At the r2SCAN+rVV10 level, monoclinic Pb2 S6 Tl2 U1 in C2/m shows a formation energy of -0.87 eV per atom.

According to r2SCAN+U+rVV10, triclinic Cl8 Cu2 Hf1 Na1 in P-1 has a formation energy of -1.50 eV per atom.

At the r²SCAN level, orthorhombic As3 Pd5 Sr2 in Ibam shows a formation energy of -0.78 eV per atom.

At the r2SCAN+rVV10 level, monoclinic Ag1 Br6 Na1 Zn2 in C2/c shows a formation energy of -1.03 eV per atom.

According to r²SCAN, tetragonal Sb5 Si3 Zr4 in P-4m2 has a formation energy of -0.62 eV per atom.

At the r²SCAN level, monoclinic Bi2 In1 Pt2 in P21/m shows a formation energy of -0.35 eV per atom.

According to r²SCAN, Cu4AuZn3 in Pmma has a formation energy of -0.10 eV per atom.

According to r2SCAN+rVV10, NdSI in R-3m has a formation energy of -2.09 eV per atom.

At the r2SCAN+rVV10 level, monoclinic Ag2 S1 Se2 Te1 in Cc shows a formation energy of -0.07 eV per atom.

According to r²SCAN, orthorhombic Mg1 Rh6 Ti5 in Immm has a formation energy of -0.79 eV per atom.

According to r²SCAN, tetragonal In1 Pd1 Pt6 in P4/mmm has a formation energy of -0.23 eV per atom.

According to r²SCAN, orthorhombic Ge2 La3 Ni1 in Pnma has a formation energy of -0.81 eV per atom.

At the r²SCAN level, hexagonal Ga3 Pd2 Pt1 Zr3 in P-6 shows a formation energy of -0.90 eV per atom.

According to r2SCAN+U, orthorhombic F8 Na3 Pu2 in Cmmm has a formation energy of -3.46 eV per atom.

At the r²SCAN level, monoclinic B8 O1 in C2/m shows a formation energy of -0.56 eV per atom.

At the r²SCAN level, tetragonal Fe1 Nb2 Pt9 in P4/mmm shows a formation energy of -0.55 eV per atom.

According to r²SCAN, orthorhombic B2 Nb1 Pd2 Ta1 in Amm2 has a formation energy of -0.66 eV per atom.

According to r²SCAN, Ti2V2Al in C2/m has a formation energy of -0.17 eV per atom.

At the r²SCAN level, tetragonal Ni4 P4 Ti5 in I4/m shows a formation energy of -1.08 eV per atom.

At the r²SCAN level, hexagonal Mg6 Sr2 Zn3 in P-62m shows a formation energy of -0.07 eV per atom.

At the r2SCAN+rVV10 level, PdTiSe2 in C2/m shows a formation energy of -0.85 eV per atom.

According to r2SCAN+rVV10, monoclinic Ce2 Np1 Se6 Tl3 in C2/m has a formation energy of -1.51 eV per atom.

At the r2SCAN+U+rVV10 level, triclinic Au1 Cu2 F8 in P-1 shows a formation energy of -1.46 eV per atom.

According to r²SCAN, cubic Ga1 Mn1 Ni1 Ti1 in F-43m has a formation energy of -0.30 eV per atom.